Computed values

[PBEsol] Al5Cu3Ag2 (Cm), -2.4% (100) biaxial strain: density of states within about 0.2 eV of the Fermi energy = 0.226 states/eV per atom, energy difference ΔE with respect to the unstrained lattice = 12.11 meV per atom, mean in-plane normal stress in the tension-positive convention = -5.388 GPa
[rev-vdW-DF2] PbHf5 (Cmmm), at the lattice parameters of Nb5Pb: density of states within about 0.2 eV of the Fermi energy = 1.234 states/eV per atom
[BEEF-vdW] 1T-TaTe2 (P-3m1): density of states within about 0.2 eV of the Fermi energy = 0.647 states/eV per atom, Fermi-surface average of vF = 4.669 10⁵ m/s, modulus of rigidity (Hill average) = 17.33 GPa, Young's modulus E in the Hill approximation = 42.46 GPa, single-crystal elastic constant C11 = 88.82 GPa, single-crystal elastic constant C12 = 16.00 GPa
[PBEsol] TaFeCo4 (F-43m), on the lattice of HfFeCo4: density of states within about 0.2 eV of the Fermi energy = 1.319 states/eV per atom, near-EF spin polarization = -58.13 %, maximum site-projected spin moment = 2.663 μB